DFT results

MnHg2S3 [I-4m2], Tl on the Hg site, 1-in-8 replacement by AM05 (remark: doubtful: it includes the strain energy of another functional's geometry) => substitution energy E_sub 0.50 eV
AlInGa4Se3S3 [Cm] by PBE+D3(BJ) => formation energy per atom -0.64 eV per atom
InGa2BP4 [P3m1], Cd substituting for In, 1 in 4 by PET-OMat-S (machine-learned potential) => substitution energy E_sub 0.50 eV
BiSbTe3 [Cm] by PBE+D3(BJ) => mean interlayer spacing ⟨d⟩ 6.227 Å
(11-20) ZnGeN2 surface [P3m1], t_film = 4.8 Å by DFT (PBE) => average nearest-neighbor distance 1.860 Å, slab thickness between the outermost nuclei 3.474 Å, smallest interatomic separation 1.772 Å
Cs3P2Br4Cl5 [P1] by SevenNet-0 (machine-learned potential) => shear modulus (VRH average) 2.41 GPa, Hill Young's modulus E_H 6.30 GPa, highest zone-center phonon frequency of the computed cell 418.8 cm⁻¹, E_mix (ref. Cs3P2Cl9 and Cs3P2Br9, both P-3m1) -13.86 meV per atom, ν_VRH 0.306, speed of sound (longitudinal, polycrystalline) 1.673 km/s
(100) TiVO4 surface [Pmn21], t_film = 7.3 Å by DFT (PBE) => magnetization M 0.10 μB/atom
(001) RbF surface [Fm-3m], t_film = 10.9 Å by DFT (PBE) => valence band maximum below the vacuum level 5.61 eV
Hf2CSi [Pmn21], (100) surface, 8.0 Å film by PET-MAD-S 1.6 (machine-learned potential) => surface energy 2.58 J/m2
SiGe [Ama2], neutral Ge vacancy (next to 1 Ge and 3 Si), 32-atom cell, Ge-rich by DFT (LDA) (remark: doubtful: a label or description may not fit the structure that was computed) => defect formation enthalpy ΔH_f 2.67 eV
MgO [Fm-3m], (110) surface, 12.0 Å film by PBE0@PBE => valence band maximum below the vacuum level 6.38 eV [measured: MgO (Fm-3m): ionisation energy 6.7 eV (MIES)]
Sc3InAlN5 [I4mm] by DFT (PBEsol) => m_h* (harmonic average over directions) 0.342 m_e
PbSi4C5 [I-4], neutral vacant C site (4-fold site), 30-site supercell by DFT (PBE) => net spin magnetic moment per cell 1.999 μB, maximum spin magnetic moment on a single atom 0.123 μB
GeCSi10 [Cm] by GFN1-xTB (tight binding) => V/N 20.2 Å^3/atom
Sc2SeTe2 [P-6m2] by DFT (PBE) (remark: without LO-TO splitting) => highest optical phonon frequency at Γ 298 cm⁻¹
(001) TiCr2Si6 surface [C222], t_film = 12.7 Å by rVV10 (remark: doubtful: it includes the strain energy of another functional's geometry) => surface energy 2.07 J/m2